Calculated properties

r2SCAN meta-GGA predicts that Sc2CdN in Cmcm has a mass per unit volume of 5.44 g/cm3, an E_coh of 4.69 eV atom⁻¹ and a Fermi-level density of states of 0.50 per eV per atom.